Computed values

FeSi-type ZrSb by BLYP => density of states within about 0.4 eV of the Fermi level 0.476 states/eV per atom
orthorhombic Ag5CdSn2 in Pmm2, orthorhombic, Mg_Cd, 1 in 4 by r2SCAN+D3(BJ) => density of states within about 0.4 eV of the Fermi level 0.245 states/eV per atom
V in Im-3m by PBE => density of states within about 0.4 eV of the Fermi level 1.573 states/eV per atom
C14 TaCo2, Fe_Co (site 2 of 2), 12.5% Fe by r2SCAN => density of states within about 0.4 eV of the Fermi level 1.210 states/eV per atom, spin polarisation near the Fermi level -16.97 %, net spin moment of the cell 6.936 μB, largest spin moment on one atom 2.334 μB
dhcp Al, neutral V_Al (site 1 of 2), 36-atom cell by LAK => density of states within about 0.4 eV of the Fermi level 0.374 states/eV per atom
CSi7 in P-4m2, N substituting for C, 1 in 4 by LAK => density of states within about 0.4 eV of the Fermi level 0.069 states/eV per atom
HfZrN2 in P4/mmm, Ta substituting for Zr, under -0.8% of biaxial strain in the (001) plane, 1 in 8 by revPBE (remark: doubtful) => density of states within about 0.4 eV of the Fermi level 0.291 states/eV per atom
monoclinic W2Mo2Se3Te5 in Pm, monoclinic, Sb_Te (site 3 of 5), 10% Sb by r2SCAN+D3(BJ) => density of states within about 0.4 eV of the Fermi level 0.310 states/eV per atom
rhombohedral Hf2Ti3CN4 in R-3m, rhombohedral by vdW-DF-cx => density of states within about 0.4 eV of the Fermi level 0.368 states/eV per atom
hexagonal HfTaN2 in P-6m2, hexagonal, neutral V_N, 36-atom cell by r2SCAN => density of states within about 0.4 eV of the Fermi level 0.347 states/eV per atom
Ta3NbC4 in Pm-3m by r2SCAN => density of states within about 0.4 eV of the Fermi level 0.316 states/eV per atom, energy of mixing from TaC and NbC in the Fm-3m structure -1.271 meV/atom
orthorhombic TiNbB2 in Amm2, orthorhombic, neutral B_i, 28-atom cell by AM05 => density of states within about 0.4 eV of the Fermi level 0.357 states/eV per atom
trigonal Hf2TiCN2 in P3m1, trigonal, Ge_C, 1 in 4 by r2SCAN => density of states within about 0.4 eV of the Fermi level 0.285 states/eV per atom
trigonal SnSi2Ge in P3m1, trigonal by revTPSS => density of states within about 0.4 eV of the Fermi level 0.081 states/eV per atom
trigonal Hf2ZrSe5Te in P3m1, trigonal, I_Te, 1 in 4 by PBE+D3(BJ) (remark: doubtful) => density of states within about 0.4 eV of the Fermi level 0.180 states/eV per atom
rhombohedral MnCo3Si4 in R3, rhombohedral by revPBE => density of states within about 0.4 eV of the Fermi level 0.621 states/eV per atom, spin polarisation near the Fermi level -27.23 %, largest spin moment on one atom 0.636 μB